First-principles data

At the detailed balance with unit sticking on r2SCAN+rVV10//rev-vdW-DF2 level, CH<sub>3</sub>C(CH<sub>2</sub>)CH<sub>3</sub>(ads) on Ni(111) (remark: the same calculation in rev-vdW-DF2 missed its lab check on binding energies) shows a log10 of the desorption rate constant in s⁻¹ (200 °C) of 3.3, a log10 of the desorption rate constant in s⁻¹ (300 °C) of 5.8 and a log10 of the desorption rate constant in s⁻¹ (400 °C) of 7.5.

At the detailed balance with unit sticking on optB88-vdW//rev-vdW-DF2 level, Rh(100) with adsorbed BH<sub>2</sub>OC(CH<sub>3</sub>)(CHC(CH<sub>3</sub>)(O)) (remark: the same calculation in rev-vdW-DF2 missed its lab check on binding energies; a lower, chelated state may have been missed; some starts fell apart, so it may be short-lived) shows a log10 of the desorption rate constant in s⁻¹ (200 °C) of -4.2, a log10 of the desorption rate constant in s⁻¹ (300 °C) of -0.2 and a log10 of the desorption rate constant in s⁻¹ (400 °C) of 2.6.

According to detailed balance with unit sticking on RPBE//rev-vdW-DF2, cyclo[C(CHCH3)CHCHCHCH] adsorbed on Ni/Si-terminated NiSi(010) (axes b < a < c) (remark: the same calculation in rev-vdW-DF2 missed its lab check on binding energies) has a log10 of the desorption rate constant in s⁻¹ (200 °C) of 4.3, a log10 of the desorption rate constant in s⁻¹ (300 °C) of 7.0 and a log10 of the desorption rate constant in s⁻¹ (400 °C) of 8.9.

According to detailed balance with unit sticking on rev-vdW-DF2, SiClI<sub>3</sub> on the Mo/Si-terminated (110) surface of tetragonal MoSi<sub>2</sub> (remark: this method missed its lab check on binding energies) has a log10 of the desorption rate constant in s⁻¹ (200 °C) of -15.4, a log10 of the desorption rate constant in s⁻¹ (300 °C) of -9.7 and a log10 of the desorption rate constant in s⁻¹ (400 °C) of -5.8.

According to detailed balance with unit sticking on RPBE//rev-vdW-DF2, AlCl2F adsorbed on Al-terminated NiAl(100) (remark: the same calculation in rev-vdW-DF2 missed its lab check on binding energies) has a log10 of the desorption rate constant in s⁻¹ (200 °C) of -3.4, a log10 of the desorption rate constant in s⁻¹ (300 °C) of 0.1 and a log10 of the desorption rate constant in s⁻¹ (400 °C) of 2.6.

According to detailed balance with unit sticking on RPBE//rev-vdW-DF2, TiCpCl3 adsorbed on Si/Ti-terminated C54-TiSi2(131) (axes a < b < c) (remark: the same calculation in rev-vdW-DF2 missed its lab check on binding energies; some starts fell apart, so it may be short-lived) has a log10 of the desorption rate constant in s⁻¹ (200 °C) of 8.9, a log10 of the desorption rate constant in s⁻¹ (300 °C) of 10.4 and a log10 of the desorption rate constant in s⁻¹ (400 °C) of 11.5.

At the detailed balance with unit sticking on optB88-vdW//rev-vdW-DF2 level, CH<sub>3</sub>CCH on aluminum-terminated D0₂₃-structured ZrAl<sub>3</sub>(110) (remark: the same calculation in rev-vdW-DF2 missed its lab check on binding energies) shows a log10 of the desorption rate constant in s⁻¹ (200 °C) of -6.9, a log10 of the desorption rate constant in s⁻¹ (300 °C) of -2.7 and a log10 of the desorption rate constant in s⁻¹ (400 °C) of 0.3.

According to detailed balance with unit sticking on r2SCAN+rVV10//rev-vdW-DF2, Al(C2H5)Cl2 adsorbed on Al/Cu-terminated θ-CuAl2(101) (remark: the same calculation in rev-vdW-DF2 missed its lab check on binding energies) has a log10 of the desorption rate constant in s⁻¹ (200 °C) of -0.3, a log10 of the desorption rate constant in s⁻¹ (300 °C) of 2.7 and a log10 of the desorption rate constant in s⁻¹ (400 °C) of 4.8.

At the detailed balance with unit sticking on optB88-vdW//rev-vdW-DF2 level, Al(C<sub>2</sub>H<sub>5</sub>)<sub>3</sub>/RuAl(110) with mixed Al/Ru termination (remark: the same calculation in rev-vdW-DF2 missed its lab check on binding energies) shows a log10 of the desorption rate constant in s⁻¹ (200 °C) of -4.9, a log10 of the desorption rate constant in s⁻¹ (300 °C) of -0.6 and a log10 of the desorption rate constant in s⁻¹ (400 °C) of 2.4.

According to detailed balance with unit sticking on optB88-vdW//rev-vdW-DF2, Al(C<sub>2</sub>H<sub>5</sub>)<sub>2</sub>Cl adsorbed on Al-terminated γ-TiAl(110) (remark: the same calculation in rev-vdW-DF2 missed its lab check on binding energies; some starts fell apart, so it may be short-lived) has a log10 of the desorption rate constant in s⁻¹ (200 °C) of 2.8.

At the detailed balance with unit sticking on r2SCAN+rVV10//rev-vdW-DF2 level, SiH<sub>2</sub>I<sub>2</sub>/Ti<sub>5</sub>Si<sub>3</sub>(0001) with mixed Si/Ti termination (remark: the same calculation in rev-vdW-DF2 missed its lab check on binding energies; run without spin, with rev-vdW-DF2's change with spin added; the program warned about an electronic state; an adsorbate has partly split; some starts fell apart, so it may be short-lived) shows a log10 of the desorption rate constant in s⁻¹ (200 °C) of -16.5, a log10 of the desorption rate constant in s⁻¹ (300 °C) of -10.7 and a log10 of the desorption rate constant in s⁻¹ (400 °C) of -6.6.

According to detailed balance with unit sticking on rev-vdW-DF2, adsorbed Mo(CO)6 on Si-terminated Mo5Si3(110) (remark: this method missed its lab check on binding energies) has a log10 of the desorption rate constant in s⁻¹ (200 °C) of 13.1, a log10 of the desorption rate constant in s⁻¹ (300 °C) of 13.6 and a log10 of the desorption rate constant in s⁻¹ (400 °C) of 13.9.

According to detailed balance with unit sticking on optB88-vdW//rev-vdW-DF2, Pt(CH<sub>2</sub>CHCH<sub>2</sub>)<sub>2</sub>(ads) on Pt(111) (remark: the same calculation in rev-vdW-DF2 missed its lab check on binding energies) has a log10 of the desorption rate constant in s⁻¹ (200 °C) of -15.8, a log10 of the desorption rate constant in s⁻¹ (300 °C) of -9.8 and a log10 of the desorption rate constant in s⁻¹ (400 °C) of -5.6.

At the detailed balance with unit sticking on optB88-vdW//rev-vdW-DF2 level, Al(acac)Cl<sub>2</sub> adsorbed on Ni<sub>2</sub>Al<sub>3</sub>(10-11) with Al termination (acac: acetylacetonate) (remark: the same calculation in rev-vdW-DF2 missed its lab check on binding energies) shows a log10 of the desorption rate constant in s⁻¹ (200 °C) of -11.7, a log10 of the desorption rate constant in s⁻¹ (300 °C) of -6.2 and a log10 of the desorption rate constant in s⁻¹ (400 °C) of -2.4.

According to detailed balance with unit sticking on r2SCAN+rVV10//rev-vdW-DF2, Mo(CH2CHCH2)Cp(CO)2 adsorbed on Mo(111) (remark: the same calculation in rev-vdW-DF2 missed its lab check on binding energies; some starts fell apart, so it may be short-lived) has a log10 of the desorption rate constant in s⁻¹ (200 °C) of -39.2, a log10 of the desorption rate constant in s⁻¹ (300 °C) of -28.7 and a log10 of the desorption rate constant in s⁻¹ (400 °C) of -21.4.

At the detailed balance with unit sticking on rev-vdW-DF2 level, Si(CH<sub>3</sub>)<sub>3</sub>(OH)(ads) on W(110) (remark: this method missed its lab check on binding energies) shows a log10 of the desorption rate constant in s⁻¹ (200 °C) of 6.2, a log10 of the desorption rate constant in s⁻¹ (300 °C) of 8.0 and a log10 of the desorption rate constant in s⁻¹ (400 °C) of 9.3.

At the detailed balance with unit sticking on optB88-vdW//rev-vdW-DF2 level, the C(CH<sub>3</sub>)(SiI<sub>3</sub>)CHCHCHCH ring adsorbed on the silicon-terminated (210) face of HfSi (axes ordered b < c < a) (remark: the same calculation in rev-vdW-DF2 missed its lab check on binding energies; an adsorbate has partly split; some starts fell apart, so it may be short-lived) shows a log10 of the desorption rate constant in s⁻¹ (200 °C) of -7.1, a log10 of the desorption rate constant in s⁻¹ (300 °C) of -2.6 and a log10 of the desorption rate constant in s⁻¹ (400 °C) of 0.5.

At the detailed balance with unit sticking on rev-vdW-DF2 level, atomic F adsorbed on Al/Cu-terminated η2-CuAl(001) (axes b < c < a) (remark: this method missed its lab check on binding energies) shows a log10 of the desorption rate constant in s⁻¹ (200 °C) of -47.1, a log10 of the desorption rate constant in s⁻¹ (300 °C) of -36.4 and a log10 of the desorption rate constant in s⁻¹ (400 °C) of -28.9.

According to detailed balance with unit sticking on r2SCAN+rVV10//rev-vdW-DF2, CH<sub>2</sub>CHNH<sub>2</sub>/CoSi<sub>2</sub>(110) with mixed Co/Si termination (remark: the same calculation in rev-vdW-DF2 missed its lab check on binding energies) has a log10 of the desorption rate constant in s⁻¹ (200 °C) of 0.1, a log10 of the desorption rate constant in s⁻¹ (300 °C) of 3.3 and a log10 of the desorption rate constant in s⁻¹ (400 °C) of 5.5.

At the detailed balance with unit sticking on RPBE//rev-vdW-DF2 level, HfBr<sub>4</sub>/HfN(100) with mixed Hf/N termination (remark: the same calculation in rev-vdW-DF2 missed its lab check on binding energies) shows a log10 of the desorption rate constant in s⁻¹ (200 °C) of -8.8, a log10 of the desorption rate constant in s⁻¹ (300 °C) of -4.2 and a log10 of the desorption rate constant in s⁻¹ (400 °C) of -0.9.

According to detailed balance with unit sticking on optB88-vdW//rev-vdW-DF2, Ir(CH2CHCHCH2)Cp adsorbed on Ir(100) (remark: the same calculation in rev-vdW-DF2 missed its lab check on binding energies) has a log10 of the desorption rate constant in s⁻¹ (200 °C) of 2.1, a log10 of the desorption rate constant in s⁻¹ (300 °C) of 4.7 and a log10 of the desorption rate constant in s⁻¹ (400 °C) of 6.5.